Simulation summary

When Hf(OMe)4 adsorbed on amorphous Si3N4 with 4.3 NH2 and 4.3 NH per nm² (molecularly adsorbed at 0.86 per nm²) is calculated with r2SCAN+rVV10 (remark: one small patch, and a learned potential made the glass; the surface is metastable, as it has a lower form), the shortest Hf-N bond length between adsorbate and surface is 2.24 Å, the shortest O-Si bond length between adsorbate and surface is 1.83 Å, the shortest hydrogen bond donated by surface N-H groups, H···O distance is 2.14 Å, the maximum change in Hf–O bond length upon adsorption is 0.301 Å and the maximum change in C–O bond length upon adsorption is 0.022 Å.
When gaseous BH(OH2) (name: aquahydridoboron) is calculated with B2GP-PLYP-D3(BJ)//ωB97X-D3(BJ) (remark: not checked against measurements; a structure keeps a stray imaginary mode; the neutral has a lower form; more diffuse functions might bind the anion more), the adiabatic electron affinity (optimised anion fragmented but still loosely held together) is 3.76 eV.
We ran HSE06 on r2SCAN geometries on an O atom (bonded to 1 In and 2 Ga; 3.53 Å from the defect) at an O vacancy (charge 0; the missing O was bonded to 1 In and 2 Ga; nearest metals Ga at 1.6 Å, Ga at 1.8 Å, In at 2.3 Å, Zn at 2.9 Å and Zn at 3.0 Å) in am-InGaZnO₄ (remark: such values missed their lab check; a learned potential made the glass) and found that its oxygen-17 quadrupolar coupling C_Q is 5.77 MHz.
When one added water molecule (whole or as two hydroxyls) in amorphous Ga-Zn oxide (Ga:Zn = 1:5) (at a site beside a void where it rests at charge 0 as two hydroxyls, with O bonded to Zn at 1.94 Å, Zn at 2.01 Å, Zn at 2.36 Å, and O bonded to Zn at 2.12 Å, Zn at 2.13 Å, Zn at 2.14 Å, Fermi level at the conduction band minimum, against water vapour) is calculated with DD-PBE0 (remark: a learned potential made the glass; not checked against measurements, and a related check on crystals missed; without dispersion; one site in one model), the formation energy of the defect in the 0 charge state is -1.59 eV.
We ran optB88-vdW//r2SCAN+rVV10 on HfCl4 adsorbed on a full inhibitor layer of methanesulfonic acid (bound by MeSO3H + OH* → CH3SO3* + H2O; 4.2 per nm²), less one molecule per cell, on amorphous HfO2 with 6.7 OH per nm² (1.19 nm² cell) (remark: not checked against measurements; includes a rearrangement of the surface; one patch of a glass that a learned potential made; the reference layer relaxed to a lower form) and found that its non-dissociative adsorption energy (negative if bound) is -1.21 eV.
When the reaction Hf(NMe2)4 → C8H23HfN4* + H* (by C-H scission; Hf(NMe2)4 = tetrakis(dimethylamido)hafnium) at a full inhibitor layer of ethanol (bound by EtOH → C2H5O* + ½ H2; 6.7 per nm²) on clean W(110) (1.48 nm² surface unit cell, gas-phase pressure of 10 Pa) is calculated with transition-state theory on r2SCAN+rVV10 (remark: not checked against measurements; a product has no bond to the surface, and might desorb; an unconfirmed saddle; assumes that the H is carried off; the inhibitors move aside, over an unknown barrier; with estimated vibrations), the log10 of the net turnover frequency in s⁻¹ at 150 °C, neglecting competing reactions is -22.5, the log10 of the net turnover frequency in s⁻¹ at 250 °C, neglecting competing reactions is -19.5 and the log10 of the net turnover frequency in s⁻¹ at 350 °C, neglecting competing reactions is -17.4.
When an inhibitor layer of 1,3-dimethylimidazol-2-ylidene (bound by IMe + H* → C5H9N2*) on amorphous SiO2 with 4.1 OH per nm² (1.45 nm² cell) is calculated with optB88-vdW//r2SCAN+rVV10 (remark: r2SCAN+rVV10 missed its lab check on layers' densities and losses; one more molecule would fit; one patch of a glass that a learned potential made; the slab has a lower form), the areal density at saturation (limit: no sites left, or further molecules bound more than 0.6 eV less strongly than the first) is 0.7 molecules per nm².
When interstitial F in a stack of orthorhombic Hf0.5Zr0.5O2 between TiN(111) electrodes with 5.6 more O per nm² (2.1 Å from the outermost atomic plane of the electrode at interface 2, 6.3×10¹³ cm⁻²) is calculated with PBEsol (remark: one site in one model), the number of electrons donated to the metal gate by the defect, Bader partitioning is -0.28 and the qB(F), the net Bader charge is -0.77 e.
We ran r2SCAN on an O atom (bonded to 1 In, 2 Ga and 1 Zn; to 2 In and 2 Ga without the defect; 3.39 Å from the defect) at an O vacancy (charge +2; the missing O was bonded to 1 In, 1 Ga and 1 Zn; nearest metals Zn at 2.4 Å, In at 2.5 Å, Ga at 2.8 Å, Zn at 3.1 Å and Zn at 3.3 Å) in amorphous In-Ga-Zn oxide (In:Ga:Zn = 1:3:2) (remark: not checked against measurements; a learned potential made the glass; without the cell's charged background, about 0.2 eV higher per unit of positive charge; with the core hole its sign may differ) and found that its initial-state O 1s binding energy relative to the average for oxygen in the defect-free film is 0.60 eV and its initial-state contribution to the O 1s binding energy shift, referenced to the same atom with no defect present is 0.18 eV.
When interstitial H near the interface of amorphous SiO2 on amorphous InGaZnO4 (model 2) (0.4 Å into the amorphous SiO2 from interface 2, bonded to 1 O at charge +1, bonded to 1 Zn at charge -1) is calculated with HSE06 (remark: one site in one model; one charge is only metastable; its depth differs with its charge; this method missed its lab check; includes rebonding), the configuration coordinate displacement ΔQ for the +1/-1 transition is 14.1 amu^½ Å.
We ran HSE06 ΔSCF on an O atom (bonded to 2 Zn at 1.94 to 2.11 Å and 2 In at 2.17 to 2.20 Å; 7.0 Å into the amorphous In3GaZn2O8 from the interface) in a stack of Al₂O₃ on In₃GaZn₂O₈ (both amorphous) (remark: atoms' shifts narrowly missed their lab check; one small model of the interface) and found that its O 1s core-level shift with respect to the mean binding energy in the a-In₃GaZn₂O₈ interior is -0.17 eV.
We ran LAK + Landauer transport on the Al₃Sc(111)/O/Al₃Sc(111) contact (L1_2 leads, 3.5 O atoms/nm²) (layers listed bottom to top, parallel close-packed rows, the two electrodes aligned) (remark: the same calculation in r2SCAN missed its lab check on sharp joins of pure metals; an idealized interface) and found that its RA product is 1.19 fΩ m², its 1 − T̄ (T̄ = mean electron transmission probability) is 39.1 % and its area-normalised Landauer conductance, G/A is 0.3287 ×10¹⁵ S/m².
We ran HSE06 on r2SCAN geometries on an In atom (bonded to 6 O at 2.07 to 2.62 Å) in amorphous In-Ga-Zn oxide (In:Ga:Zn = 3:1:2) (defect-free, quenched sample 6) (remark: such values missed their lab check, which had only other elements; a learned potential made the glass) and found that its QCC C_Q for In-115 is -220 MHz.
When polar o-Hf₀.₅Zr₀.₅O₂ co-doped on the cation sublattice with Lu (3.12%) and Ta (3.12%) (no applied stress, one SQS realization with cell contents Hf₁₅Zr₁₅LuTaO₆₄) is calculated with HSE06 (remark: not checked against measurements), the tr(ε∞)/3 is 4.56.
When gaseous CoF2(OH) (name: difluoro(hydroxo)cobalt) is calculated with ωB97M-V without VV10//ωB97X-D3(BJ) (remark: not checked against measurements), the α_iso (static, electronic) is 5.40 Å^3.
When the H-transfer step from adsorbed CH₃CO to the Ru(101̄5) surface, CH₃CO* → CH₂CO* + H* is calculated with rev-vdW-DF2 (remark: this method missed its lab check), the forward barrier Ea,fwd, referenced to the adsorbed reactant is 0.39 eV.
When slip by 1/3[-12-10] on (10-11) in Zr (space group P63/mmc) is calculated with PBEsol on r2SCAN geometries (remark: not checked against measurements), the γ_usf, relaxed parallel as well as perpendicular to the slip plane is 601 mJ/m².
We ran CCSD(T)//PBE0-D3(BJ) on the gas-phase reaction SeHI → Se + HI (remark: not checked against measurements; the products need a change of spin) and found that its one-step enthalpy of the transition state relative to the reactants at 298 K is 216.2 kJ/mol.
When the Al adatom on the Al-terminated (100) surface of CsCl-type RuAl (ideal bulk truncation, energetically most favorable termination) is calculated with r2SCAN (remark: this method missed its lab check on pure metals' adatoms; uses lower magnetic states in which it wasn't relaxed), the energy barrier to migration is 0.41 eV and the Q (E_f + Em) for the stoichiometric crystal at 300 °C is 2.60 eV.
We ran BEEF-vdW on rescaled rev-vdW-DF2 geometries on substitutional Ti at the Ni site 0.7 Å below the Si-terminated NiSi₂(111) surface (remark: the same calculation in rev-vdW-DF2 missed its lab check on pure metals; reference state: a whole plane shifted sideways, so it may depend on the slab's size) and found that its segregation energy E_seg with respect to the same type of site at a depth of 3.8 Å (negative if this site is favoured) is -0.67 eV.
We ran r2SCAN+rVV10 on the reaction Sc* + F* + Al(CH3)3(g) → Sc(CH3)* + AlF(CH3)2(g) at a top Sc atom (originally bonded to 5 F) on fivefold-coordinated site on ScF₃(100) (A = 1.62 nm² per surface cell) (remark: not checked against measurements; a state may be metastable) and found that its reaction energy of the ligand's uptake is 0.70 eV.
When the reaction cyclo[CH(SiH3)CHCHCHCH]* → cyclo[CH(SiH2)CHCHCHCH]* + H* on Si-terminated IrSi(011) (axes b < a < c) is calculated with optB88-vdW//rev-vdW-DF2 (remark: not checked against measurements), the reaction energy at infinite separation of the adsorbed species is -1.19 eV.
When the gas-phase dissociative electron attachment e⁻ + SiH2Me → SiH2 + CH3⁻ is calculated with ωB97M-V//ωB97X-D3(BJ) (remark: not checked against measurements), the thermochemical threshold Eth(0 K) is 2.61 eV.
We ran ωB97M-V//ωB97X-D3(BJ) on gaseous SiH2(NEtMe) (name: (ethylmethylamido)dihydridosilicon) (remark: not checked against measurements) and found that its VIE is 6.92 eV, its adiabatic ionisation energy is 6.12 eV, its vertical electron affinity EA_v is 0.39 eV, its electron affinity E(optimized neutral) − E(optimized anion) is 1.18 eV and its vertical detachment energy of the anion is 1.97 eV.